{"compound": "transition state of the gas-phase ligand exchange MoH2Cp2 + AlI3 → MoHCp2I + AlHI2", "system": "S = 0 pathway", "method": "ωB97X-D3(BJ)", "breaking molybdenum–hydrogen bond distance [angstrom]": 2.44, "Mayer bond order (MBO) of the Mo–H bond being broken": 0.17, "breaking aluminum–iodine bond distance [angstrom]": 2.54, "Mayer bond order (MBO) of the Al–I bond being broken": 0.87, "length of the forming Mo–I bond [angstrom]": 3.37, "Mayer bond order of the developing molybdenum–iodine bond": 0.34}
{"compound": "the reactant complex of the gas-phase reaction MoH2Cp2 + SiH3OH → MoH(OSiH3)Cp2 + H2", "system": "singlet; second reactant: a molecular model of a lone silanol, in its smallest model; surface modeled: silica", "method": "ωB97X-D3(BJ)", "Mo–H separation for the bond that undergoes scission in the reaction [angstrom]": 1.68, "Mo-H MBO (bond broken on reaction)": 0.83, "H–O separation for the bond that undergoes scission in the reaction [angstrom]": 0.98, "H-O MBO (bond broken on reaction)": 0.87, "distance between the Mo and O atoms that become bonded in the reaction [angstrom]": 3.61, "bond order (Mayer) of the Mo–O bond formed on going from reactants to products": 0.00}